formula, symmetry, system, method, remark, result
Ni-Al compound Ni3Al, "Fm-3m, #225", -, EAM (force field), -, average volume per atom 12 Å3/atom
Zr-Au-Al compound ZrAuAl, "F-43m, #216", -, mTASK, -, electron effective mass 0.42 m_0
AgGaSe2, R-3m, on the lattice of AgInSe2, MACE-MPA-0 (machine-learned potential), -, lowest q = 0 optical phonon frequency ν_opt (minus sign if imaginary) -26.22 cm^-1
Nb2Ag, I4/mmm, -, GGA-PBEsol, -, enthalpy of formation 0.1 eV per atom
ZrMn2O6 (zirconium manganese oxide), "P-31m, #162", at p = 2.5 GPa, r2SCAN+rVV10, not the ground state, max. atomic spin moment m_s 2.593 μ_B
CaClI, "C2/m, #12", at p = 1 GPa, rVV10, -, average volume per atom 32 Å3/atom
ScTiNO2, "I2_12_12_1, #24", -, r²SCAN, -, electron effective mass 0.73 m_0
Al4N3P, P3m1, at 12 GPa, OFR2, -, theoretical electronic band gap 0.0 eV
Ba2ZrTiO6 (barium zirconium titanium oxide), "Fm-3m, #225", -0.75% [111] uniaxial strain, GGA-PBEsol, -, lowest q = 0 optical phonon frequency ν_opt (minus sign if imaginary) 104.8 cm^-1; average electronic part of the relative permittivity 5.669; n_∞ (orientational average) 2.381; extraordinary minus ordinary refractive index -0.006
Y-Lu-Zn-In compound YLuZnIn, "I-4m2, #119", -, HSE, -, average volume per atom 24 Å3/atom
ordered Mg0.75Zn0.25O, "R-3m, #166", +0.8% [1-100] uniaxial strain, GGA-PBEsol, -, lowest q = 0 optical phonon frequency ν_opt (minus sign if imaginary) 121.4 cm^-1; mean κ_lat (T = 300 K) 10.74 W m⁻¹ K⁻¹; basal-plane (⊥ c) lattice thermal conductivity at T = 300 K 13.40 W m⁻¹ K⁻¹; lattice thermal conductivity κ_L along c at 300 K 5.431 W m⁻¹ K⁻¹; lattice thermal conductivity (κ_xx + κ_yy + κ_zz)/3 at 300 K with one isotope per element 11.18 W m⁻¹ K⁻¹
ordered AlAs0.5Sb0.5, "P-4m2, #115", +2.4% (001) biaxial strain, HSE, -, theoretical min. direct gap 1.229 eV; total energy per atom referenced to zero strain 9.132 meV/atom; ⟨σ_∥⟩ (tension positive) 2.306 GPa